DFT results

V4CoAg (P4/mmm, #123), lattice parameters set to Ti4CoAg values
functional: r2SCAN
mean NN distance: 2.658 Å
first-shell ⟨d⟩ at the V site: 2.816 Å

indium monoselenide (R-3m, #166)
functional: PET-OMAD-S+D3(BJ) (machine-learned potential)
lowest zone-center optical phonon frequency (negative if imaginary): 25.07 cm⁻¹

Sc3RhAl3Si2 (P-62m, #189)
functional: PBEsol
single-crystal elastic constant C33: 213.0 GPa
single-crystal elastic constant C44: 106.9 GPa
Voigt-Reuss-Hill Poisson ratio ν_VRH: 0.208
vL (polycrystal): 7.495 km s⁻¹
transverse elastic wave velocity in the polycrystal: 4.551 km s⁻¹
elastic Debye temperature θD: 585.9 K

YAuCu (I4mm, #107)
functional: LDA
DOS within ~0.2 eV of EF: 0.371 states/eV per atom
Fermi velocity averaged over the Fermi surface: 6.216 10⁵ m/s

gallium(III) nitride (P4_2/mnm, #136)
functional: PET-OMAD-S (machine-learned potential)
bulk elastic modulus: 169 GPa
lab value: GaN (hexagonal, P63mc): bulk modulus 188 GPa

LiBiSSe (R3m, #160)
functional: M06-2X
calculated bandgap energy: 4.3 eV

Ta3AlC2 (P6_3/mmc, #194)
functional: HSE06
remark: without LO-TO splitting
top zone-centre optical mode: 724 cm⁻¹

Mg2Sb2S4BrCl (Cm)
functional: SCAN
calculated bandgap energy: 2.2 eV

MoAl2Cu (Pmmm), on the lattice of MoPt2Cu
functional: PBEsol
DOS within ~0.2 eV of EF: 0.629 states/eV per atom
Fermi velocity averaged over the Fermi surface: 4.428 10⁵ m/s
Drude plasma energy ħω_p averaged over directions: 5.688 eV
product of resistivity and electron mean free path, averaged over directions: 8.529 10⁻¹⁶ Ω m²

LiCaCoH6 (F-43m)
functional: LDA
lowest zone-center optical phonon frequency (negative if imaginary): 205.9 cm⁻¹
average ε∞: 4.777
n∞ (orientational average): 2.186
optical anisotropy Δn (ne − no): 0.000

NiAuSn4 (P4/mmm, #123)
functional: MS-B86bl
calculated bandgap energy: 0.0 eV

Ag3H2F (Immm), at 1.5 GPa
functional: HSE06
remark: without LO-TO splitting
top zone-centre optical mode: 868 cm⁻¹